According to PBEsol on r2SCAN+rVV10 geometries, a shorted capacitor of wurtzite Al0.67Sc0.33N (0001) on Ti-ended TiN(111) and under W(110) (8 cation planes thick, ordered alloy with zigzag chains of the rarer cation, rock-salt TiN and bcc W strained to fit the film, abrupt single-domain model, polarized away from the top interface) (remark: the same calculation in HSE06 missed its lab check; the bottom electrode is strained by up to 5.6%) has an electron SBH at the interface on the tail side of the polarization vector of 0.81 eV, an electron Schottky barrier height with polarization pointing toward the interface of 1.51 eV, a p-type Schottky barrier with polarisation pointing away from the interface of 2.09 eV and a Schottky barrier for holes Φ_Bp (P toward the contact) of 1.39 eV. According to HSE06 on r2SCAN geometries, an ordered alloy with Mn on 1 of 8 Ga sites in GaAs (F-43m) (neutral Ga7MnAs8 cell of symmetry F-43m, in tension along [111], other stresses relaxed) (remark: on a coarse k-mesh that may miss the band edges) has an E_LUMO − E_HOMO at the r²SCAN σ_max (0 in case of carrier doping by the impurity) of 0.00 eV. According to rev-vdW-DF2, the band of the C-C stretch of CH2 bonded to two C (mixed with the bend of CH bonded to two C and Ir; rock of CH2 bonded to two C; the 3rd highest in wavenumber of 4 such; one mode per cell) at the reacting site after the step O-H* + Ir(EtCp)(cod) → O-Ir(cod)* + EtCpH (cod = 1,5-cyclooctadiene) on hydroxylated α-cristobalite SiO2(101) (single silanols, 4.9 OH/nm²) (1.6 nm² cell) (remark: not checked against measurements; the product may have lower forms) has an infrared intensity per cell for polarization perpendicular to the surface of 1.3 km/mol. At the HSE06 level, a defect pair of aluminum substituting for gallium and zinc substituting for gallium in β-gallium oxide (charge +1, spin 1, on the Ga site with 4 O at a mean 1.84 Å and the Ga site with 6 O at a mean 2.00 Å, about C1 symmetry, nucleus: O with 2 Ga at 1.91 to 2.02 Å and 1 Zn at 2.00 Å, 3.13 Å from the atom with the most spin) shows a principal component of A(¹⁷O) with the smallest absolute value of 18.4 MHz, an intermediate-magnitude principal value of the ¹⁷O hyperfine tensor of 18.7 MHz, a largest-magnitude principal value of the ¹⁷O hyperfine tensor of -145 MHz and an A_iso^core(¹⁷O) of 47.0 MHz. According to r2SCAN+rVV10, hexacarbonyl(tert-butylacetylene)dicobalt adsorbed on pristine Al(111) (coverage 0.91 per nm², intact) (remark: at best metastable, as a reacted form is lower in r2SCAN+rVV10) has a Δφ upon adsorption of 0.15 eV. According to HSE06 on r2SCAN geometries, an O atom (bonded to 4 Zn; 2.60 Å from the defect) at interstitial H (charge -1; as a hydroxyl; nearest metals Zn at 2.4 Å, Zn at 2.4 Å, Zn at 2.5 Å, Zn at 2.6 Å and Zn at 2.6 Å) in amorphous ternary oxide containing indium and zinc in a mole ratio of 1 to 5 (remark: such values missed their lab check; a learned potential made the glass; it may ionize in a larger cell; metals trap two of the electrons, and in HSE06 such forms are almost never as stable as charge +1; includes a lasting rearrangement of the glass) has a ¹⁷O C_Q of 2.62 MHz. At the r2SCAN level, interstitial O in amorphous In-Ga-Zn oxide (In:Ga:Zn = 3:1:1) (at a site where it rests at charge 0 as a peroxide ion, with O bonded to In at 2.23 Å, In at 2.26 Å, and O bonded to In at 2.08 Å, Ga at 2.14 Å) (remark: a learned potential made the glass; not checked against measurements, and a related check on crystals missed; the RPA puts such levels lower in energy; one site in one model; includes a lasting rearrangement of the glass) shows an E_CBM - E(0/−2) of 0.35 eV. According to ωB97M-V/C-PCM//B3LYP-D4, the acid (H3O⁺) hydrolysis of the Sn–O bond of the Sn silicate cluster model SnF3–OSi(OH)3 in water (3 further explicit waters, etchant at 1 mol/L, hydrolysis) (remark: this method missed its lab check; the change with temperature is unreliable; the metal has fewer neighbors than in many solids, so may react far more easily than its film; the metal may hold too few waters; ωB97M-V's barriers on metals are below measured ones; forms with a further bridge, which can be much lower, were left out) has a log10(k_Eyring/s⁻¹) per bond at 80 °C with 1 mol/L etchant of 6.7 and a log10(k_Eyring/s⁻¹) per bond at 160 °C with 1 mol/L etchant of 8.0. According to LAK on r2SCAN geometries, an O atom (bonded to 3 In and 1 Zn; to 4 In without the defect; 3.76 Å from the defect) at interstitial H (charge -1; as a hydroxyl; nearest metals Zn at 2.4 Å, In at 2.6 Å, In at 2.6 Å, In at 2.7 Å and In at 2.9 Å) in amorphous In-Zn oxide (In:Zn = 5:1) (remark: such values missed their lab check; a learned potential made the glass; metals trap two of the electrons, and in HSE06 such forms are almost never as stable as charge +1; includes a lasting rearrangement of the glass) has a ¹⁷O C_Q of -3.39 MHz. At the r2SCAN level, an interstitial boron atom in Al1 C1 Ta2 (P6_3/mmc) (most stable site, B takes a site of C and pushes that atom out, B next to 6 Ta, host C displaced off the lattice sites) (remark: rough, from a coarse k-mesh) shows a trace of the relaxation volume tensor of 7.0 Å³. At the r2SCAN on HSE06 geometries level, an interstitial iron atom in diamond-cubic germanium (Fd-3m) (at the measured lattice, charge +1, spin 3/2, about C3v symmetry, nucleus: Ge with 4 Ge at 2.44 to 2.49 Å and 1 Fe at 2.92 Å, 2.92 Å from the atom with the most spin, mean of 3 alike) (remark: the isotropic part lacks core polarization) shows an isotropic component of the germanium-73 hyperfine tensor of -3.18 MHz and an anisotropic ⁷³Ge hyperfine coupling constant b (A∥ = a + 2b) of 0.24 MHz. According to r2SCAN, the 90 O atoms in amorphous multicomponent oxide with In, Ga and Zn cations in a mole ratio of 1:1:2 (defect-free, quenched sample 7) (remark: not checked against measurements; a learned potential made the glass) has an average initial-state O 1s binding energy shift of the 5 atoms bonded to 2 Ga and 1 Zn, relative to the average over all O atoms of 0.24 eV, an average initial-state O 1s binding energy shift of the 7 atoms bonded to 1 Ga and 2 Zn, relative to the average over all O atoms of -0.17 eV, an average initial-state O 1s binding energy shift of the 8 atoms bonded to 1 Ga and 3 Zn, relative to the average over all O atoms of 0.20 eV, an average initial-state O 1s binding energy shift of the 4 atoms bonded to 2 In and 1 Ga, relative to the average over all O atoms of 0.01 eV, a site-averaged initial-state O 1s core-electron binding energy (CEBE) shift in the 2 In + 1 Ga + 1 Zn coordination environment (5 sites, zero at the mean of all O) of 0.12 eV and an average initial-state O 1s binding energy shift of the 9 atoms bonded to 2 In and 2 Zn, relative to the average over all O atoms of -0.07 eV. At the LAK on r2SCAN geometries level, a Zn atom (bonded to 4 O; 3.50 Å from the defect) at interstitial H (charge +1; as a hydroxyl; nearest metals Ga at 2.3 Å, Ga at 2.4 Å, Ga at 2.7 Å, Ga at 3.0 Å and Ga at 3.0 Å) in amorphous multicomponent oxide with In, Ga and Zn cations in a mole ratio of 1:4:1 (remark: such values missed their lab check; a learned potential made the glass) shows a C_Q (e²qQ/h) of ⁶⁷Zn of -21.2 MHz. According to r2SCAN with half a core hole, an O atom (neighbours Ga at 1.81 Å (which has 4 O), Zn at 1.90 Å (4 O), Zn at 1.99 Å (4 O)) in amorphous ternary oxide containing gallium and zinc in a mole ratio of 1 to 1 (defect-free, quenched sample 6, 1 eV broadening, energy scale calibrated to ZnO's measured peak) (remark: not checked against measurements; a learned potential made the glass) has a cross-section at the top of the only O K-edge NEXAFS peak of 1.43 Mb. At the r2SCAN on HSE06 geometries level, a defect pair of magnesium substituting for silicon and magnesium substituting for silicon in 4H-silicon carbide (4H polytype, charge +1, spin 5/2, on the hexagonal site of Si and the quasi-cubic site of Si, about Cs symmetry, nucleus: Si with 4 C at 1.84 to 1.88 Å, 3.89 Å from the atom with the most spin, mean of 2 alike) shows a spin density integrated over the atom's Voronoi cell of 0.004 electrons. At the r2SCAN on r2SCAN+rVV10 geometries level, a Mo atom (in F4Mo; bonded to 4 F, and to 2 O of the surface) of reacted MoF6 (split into F4Mo (on Hf and O) and 2 × F (on Hf)) on clean monoclinic HfO2(001) slab (coverage 0.95 per nm²) (remark: the surface is metastable, as it has a lower form; other products may be lower; less sure, as electrons probably drifted into a level that the hole pulls down) shows a net Bader charge of the core-ionized molybdenum atom, core-hole charge included of 2.66 e and an adsorbate's uptake of Bader electrons in response to core ionisation (overstates the charge transfer) of 0.88.